Computed values

mTASK gives a neutral Ta vacancy (site 1 of 2) in Ta3NbW4 (Pmmm) (32-atom cell) a density of states within about 0.4 eV of the Fermi level of 0.708 states/eV per atom. r2SCAN predicts that a Mg-for-In substitution in In2CoZr6 (P-62m) (doped with 16.7% magnesium) has a density of states within about 0.4 eV of the Fermi level of 1.085 states/eV per atom. PBEsol gives Zr substituting for Hf (site 1 of 2) in Hf5TiN6 (R32) (1 in 20) a density of states within about 0.4 eV of the Fermi level of 0.276 states/eV per atom. r2SCAN predicts that aluminum (Al) (P4_132) has a density of states within about 0.4 eV of the Fermi level of 0.366 states/eV per atom. PBEsol predicts that Zn2PSb2As (Cc) has a density of states within about 0.4 eV of the Fermi level of 0.186 states/eV per atom and an energy of mixing from Zn2PSb3 and Zn2PAs3 in the Cmc21 structure of -3.491 meV/atom. HSE06 predicts that neutral interstitial B in Ni4Ru3Mo (Cm) (24 atoms per supercell) (remark: doubtful: the average over energy may be far from the value at the Fermi level itself, and can even change the other way) has a density of states within about 0.4 eV of the Fermi level of 0.745 states/eV per atom. LDA gives As substituting for Cr in Cr3Si (Pm-3n) (1 in 24) a density of states within about 0.4 eV of the Fermi level of 0.735 states/eV per atom. r2SCAN+rVV10 predicts that a Co-for-vanadium substitution (site 1 of 3) in V3TiO6 (R3m) (1 in every 9 substituted) (remark: doubtful: the cells may be in different spin or electronic states, so their differences needn't come from the stated change) has a density of states within about 0.4 eV of the Fermi level of 0.273 states/eV per atom. r2SCAN+SOC gives a Ga-for-Au substitution (8-fold site) in Au4LaBa3 (P4/mmm) (1 in every 16 substituted) a density of states within about 0.4 eV of the Fermi level of 0.704 states/eV per atom. PBEsol predicts that a neutral missing Ca atom (site 1 of 2) in ZrHfCa2Sb4 (P2/m) (32 atoms per supercell) has a density of states within about 0.4 eV of the Fermi level of 0.315 states/eV per atom. HSE06 predicts that Ba3SbO6 (R-3) has a density of states within about 0.4 eV of the Fermi level of 0.566 states/eV per atom. PBEsol gives In2HgAgPd4Sc8 (P2/m) a density of states within about 0.4 eV of the Fermi level of 0.842 states/eV per atom and an energy of mixing from Sc4Pd2AgIn and Sc4Pd2HgIn in the R-3m structure of 0.228 meV/atom.